Calculated properties

When one H2O molecule in GeSe in the amorphous state (at one cell's bottleneck, centred 2.07 Å from the nearest atom of the undisturbed glass, closest contact H to Se 2.00 Å, at the transition state) is calculated with r2SCAN+rVV10 (remark: a learned potential made the glass; bonds of the glass change; what the saddle joins is unconfirmed; the barrier is only a lower bound for its path; a lower path may be missing), the harmonic wavenumber of the guest with the glass held still (7th highest mode) is 330 cm-1 and the harmonic wavenumber of the guest with the glass held still (8th highest mode) is 270 cm-1. When the reaction Sc(N(CH3)2)3* → Sc(CH3NCH2)(N(CH3)2)2* + H* on Al/Sc-terminated Al3Sc(111) precovered with 10.3 H per nm² (2.03 nm² cell) is calculated with harmonic transition-state theory on r2SCAN+rVV10//rev-vdW-DF2 (remark: the same calculation in rev-vdW-DF2 missed its lab check on clean surfaces' barriers; the surface itself rearranges; may be too fast, as any rise to the separated fragments isn't counted), the log10 of the forward rate constant in s⁻¹ (200 °C) is 1.3, the log10 of the forward rate constant in s⁻¹ (300 °C) is 3.3 and the log10 of the forward rate constant in s⁻¹ (400 °C) is 4.7. When Si on Al's site next to a vacancy of O in θ-Al2O3 (space group C2/m) (charge 0, spin 1/2, on the Al site with 4 O at a mean 1.77 Å and the O site with 3 Al at a mean 1.79 Å, about C1 symmetry) is calculated with DD-PBE0 on HSE06 geometries, the net spin on all the Al atoms is 0.54 electrons, the net spin on all the O atoms is 0.30 electrons and the net spin on all the Si atoms is 0.15 electrons. When F_O in a-InGaZnO$_{4}$ (at an O site originally bonded to In at 2.05 Å, In at 2.06 Å, In at 2.12 Å, Fermi level at the conduction band minimum, against ½F2 and ½O2) is calculated with DD-PBE0 (remark: a learned potential made the glass; not checked against measurements; one site in one model), the formation energy (charge +1) is -0.52 eV. When an O atom (bonded to 4 Zn; 2.55 Å from the defect) at an O vacancy with one H 2.3 Å away (charge -1; as H on metal; the missing O was bonded to 1 In and 3 Zn; the metals nearest to the vacant site are In at 1.5 Å, Zn at 1.7 Å, Zn at 1.9 Å, Zn at 2.4 Å and Zn at 3.4 Å) in amorphous InZnO_x (In/Zn = 1/1) is calculated with r²SCAN (remark: such values missed their lab check; a learned potential made the glass; it may ionize in a larger cell; metals trap two of the electrons, and in HSE06 such forms are almost never as stable as charge +1), the quadrupole coupling C_Q of ¹⁷O is -1.90 MHz and the field-gradient asymmetry η is 0.50. We ran ωB97M-V//r2SCAN+rVV10 on the reaction Al(CH3COO)2* + F* → Al vacancy + AlF(CH3COO)2(g) at a top Al atom (originally bonded to 6 F) on six-coordinate site of α-AlF$_{3}$(01$\bar{1}$2) (1.92 nm² cell) (remark: not checked against measurements; a state may be metastable) and found that its desorption energy of the etch product is 6.84 eV. We ran HSE06+rVV10 on r2SCAN+rVV10 geometries on one Nb atom on free-standing monolayer 1H-MoTe2 with one Mo vacancy (where it lands, in a periodic sheet of 62 atoms) and found that its highest filled level relative to the vacuum (on the atom's side) is -4.94 eV and its lowest empty level relative to the vacuum (on the atom's side) is -4.25 eV. We ran TASK on interstitial O near the a-HfO$_{2}$/a-In$_{2}$O$_{3}$ interface (2.5 Å into the amorphous HfO2 from interface 1, bonded to 2 Hf + 1 O at charge +2, bonded to 3 Hf at charge -2) (remark: one site in one model; a metastable level in HSE06; the same calculation in HSE06 missed its lab check) and found that its transition level above valence band of amorphous In2O3 (+1/0) is 0.17 eV. We ran HSE06 ΔSCF on an added Al atom (bonded to 4 O at 1.74 to 1.82 Å; 2.3 Å into the amorphous InGaZn4O7 from the interface) at Al on Zn's site with added H (charge +2; 3.6 Å into the amorphous InGaZn4O7 from the interface) in a stack of a-HfO$_{2}$ on a-InGaZn$_{4}$O$_{7}$ (remark: atoms' shifts narrowly missed their lab check; one small model of the interface) and found that its core-level Al 2p binding energy (from the valence band maximum of amorphous InGaZn4O7, calibrated to one measured line) is 72.00 eV. We ran RPBE on r2SCAN geometries on a Si dopant on a N site (SiN) in Nb$_{4}$N$_{3}$ (space group I4/mmm) (the lowest of the inequivalent sites, rich limits set by the pure elements or spontaneous vacancies, ignoring other compounds) (remark: not checked against measurements) and found that its solution energy (Nb-rich, Si from bulk Si) is 2.73 eV and its solution energy (N-rich, Si from bulk Si) is 4.56 eV. We ran harmonic transition-state theory on RPBE//rev-vdW-DF2 on the reaction H2* → 2 H* on Al/Ir-terminated IrAl(110) precovered with 11.7 H per nm² (1.02 nm² cell) and found that its log10 of the forward rate constant in s⁻¹ (200 °C) is -2.1, its log10 of the forward rate constant in s⁻¹ (300 °C) is -0.1, its log10 of the forward rate constant in s⁻¹ (400 °C) is 1.3, its log10 of the backward rate constant in s⁻¹ (300 °C, per site at unit coverages) is -3.4 and its log10 of the reaction probability per collision from the gas (300 °C, if the layer doesn't block it) is -12.4. We ran HSE06-D3(BJ)//r2SCAN+rVV10 on the etch step (*GeH)(*Si)2Si(OH) + HF(g) → (*Si)2SiF(OH) + *GeH2 (HF breaking the Si-Ge dimer bond) on mixed OH/H termination of Si$_{0.5}$Ge$_{0.5}$(100), with OH on the dimer Si and H on the dimer Ge, on alternate sides of the row (at a site where one Si atom starts bonded to O at 1.66, Si at 2.35, Si at 2.37, Ge at 2.47 Å, 1.22 nm² cell) (remark: not checked against measurements; one random arrangement of the alloy) and found that its adsorption energy before reaction (negative if bound) is -0.63 eV and its reaction energy (from the separated reactants to the product) is -1.37 eV. When Hg on Ga's site in wurtzite GaN (space group P63mc) (charge +1, spin 1, about Cs symmetry, nucleus: Ga with 4 N at 1.93 to 1.97 Å, 1.97 Å from the atom with the most spin) is calculated with HSE (remark: the isotropic part lacks core polarization), the isotropic ⁶⁹Ga hyperfine coupling a is -39.5 MHz and the axial ⁶⁹Ga hyperfine coupling b (A∥ = a + 2b) is 1.00 MHz. When the gas-phase formation of NiH$_{2}$ and HCl from NiHCl and H$_{2}$ by protonolysis is calculated with PBE0-D3(BJ)//ωB97X-D3(BJ) (remark: the same calculation in ωB97M-V missed its lab check on transition metals' reaction enthalpies; a ground state's spin is unsure), the reaction enthalpy at 298 K is 136.7 kJ/mol. When (001)-oriented polar orthorhombic HfO$_{2}$ (space group Pca2_1) between short-circuited titanium-terminated TiN(111) electrodes (8 cation planes thick, rock-salt TiN strained to fit the film, abrupt single-domain model, polarization counted from cubic fluorite, with 1/2 O added and 1/2 H added for each outermost cation at its top interface, polarized away from the top interface) is calculated with PBEsol on r2SCAN+rVV10 geometries (remark: not checked against measurements; includes any change in the interface's reconstruction), the energy change from the stoichiometric interface (relative to O2 and H2 at 0 K, uncorrected) is -5.67 eV per OH added. When a Zn dopant on a Hf site (ZnHf) in HfSiO$_{4}$ (space group I4$_{1}$/amd) (net spin 0 μB at charge 0 and 1 μB at charge -1, in a metastable form at charge -1) is calculated with HSE (remark: a lower electronic state was found; one charge is never the lowest (negative U); one vibration describes it poorly; such values missed their lab check), the Huang Rhys factor (charge 0, from the geometry of charge -1) is 26, the effective phonon energy (charge 0, along the 0/-1 configuration coordinate) is 85 meV, the Huang Rhys factor (charge -1, from the geometry of charge 0) is 160 and the effective phonon energy (charge -1, along the 0/-1 configuration coordinate) is 29 meV. We ran HISS on interstitial O near the a-HfO$_{2}$/a-Al$_{2}$O$_{3}$ interface (0.9 Å into the amorphous HfO2 from interface 1, bonded to 1 Hf + 1 O at charge +2, bonded to 2 Al + 1 Hf at charge -2) (remark: one site in one model; includes a wider rearrangement of the stack; not converged with the cell's size; the same calculation in HSE06 missed its lab check) and found that its transition level above valence band of amorphous HfO2 (+2/+1) is 1.44 eV and its transition level above valence band of amorphous HfO2 (+1/0) is 2.17 eV. When the reaction Si-O + CH3OH → Si-OCH3 + H-O of one molecule with one Si-O bond in non-crystalline silicon oxycarbide containing 9 atom % C but no H (simulation cell Si$_{42}$C$_{10}$O$_{64}$) (at one 1.67 Å bond picked for a low transition state, with the attacked Si bonded to 4 O, and the leaving O to 2 Si at an angle of 133° to the bond) is calculated with rev-vdW-DF2 on r2SCAN+rVV10 geometries (remark: barely checked against measurements; the glass is a bond-switching model; other bonds change too; probably about 0.2 eV too low, to judge by coupled cluster on molecules; includes the molecule's move from another atom, where it may react more easily), the activation barrier (from the molecule's lowest state beside the bond) is 0.62 eV. When the third transition state in the aqueous cleavage of the Si-Ge bond of Si(OH)$_{3}$-Ge(GeH$_{3}$)$_{3}$ (a cluster model of SiGe) by water (3 further explicit waters, in pure water, associative path; at this point: H transfer) is calculated with B3LYP-D4/C-PCM, the Si-Ge distance (bond to the leaving group) is 4.091 Å and the magnitude of the imaginary frequency is 63 cm-1. When a Ga atom (bonded to 4 O; 3.91 Å from the defect) at interstitial H (charge -1; as H on metal; nearest metals Ga at 1.6 Å, Ga at 2.3 Å, Ga at 2.6 Å, Ga at 3.0 Å and Ga at 3.2 Å) in amorphous GaZnO_x (Ga/Zn = 5/1) is calculated with LAK on r2SCAN geometries (remark: such values missed their lab check; a learned potential made the glass; usually not the lowest form at this charge), the quadrupole coupling C_Q of ⁷¹Ga is -20.4 MHz. We ran RPBE on r2SCAN geometries on Si migration by the vacancy mechanism in MoP (space group P-6m2) (on P's site, paired with a vacancy of P) (remark: the same calculation in r2SCAN missed its lab check) and found that its activation energy of diffusion at a fixed vacancy concentration is 1.84 eV. When the etch step (*Si)3SiH + Br(g) → (*Si)3Si• + HBr(g) (Br• taking H) on (111)-oriented silicon in which every top surface atom carries one H atom (1.15 nm² cell) is calculated with HSE06-D3(BJ)//r2SCAN+rVV10 (remark: its k-points omit Γ, so the gap may be too wide), the calculated gap of the thin slab with its surface states (before the step) is 1.85 eV, the highest occupied level of the slab (before the step, relative to vacuum) is -5.27 eV, the lowest unoccupied level of the slab (before the step, relative to vacuum) is -3.42 eV, the calculated gap of the thin slab with its surface states (after the step, with any gaseous product gone) is 1.50 eV, the highest occupied level of the slab (after the step, with any gaseous product gone, relative to vacuum) is -5.30 eV and the lowest unoccupied level of the slab (after the step, with any gaseous product gone, relative to vacuum) is -3.80 eV. We ran HSE06 on r2SCAN geometries on a primary knock-on arsenic atom in InGaAs$_{2}$ (CuAu-ordered zinc blende structure, bonded to 2 Ga and 2 In, 144-atom cell at 0 K, kicked about 3° off [1-1-1], 66° from pointing at a bonded neighbour, on a line that passes 2.3 Å from the As atom 3.7 Å ahead, one trajectory after a recoil of 10.9 eV) (remark: not checked against measurements) and found that its energy stored in the relaxed damage is 6.22 eV. When the gas-phase dissociative electron attachment e⁻ + La(NH2)(OEt)2 → La(OEt)2⁻ + NH2 is calculated with CCSD(T)//ωB97X-D3(BJ) (remark: not checked against measurements), the thermochemical threshold energy at 0 K is 3.02 eV.